When anti-Ruddlesden-Popper Sr₄P₂O is calculated with DD-RSH-CAM with spin-orbit coupling, the calculated DD-RSH-CAM direct–fundamental gap difference E_g,dir − E_g is 0.04 eV.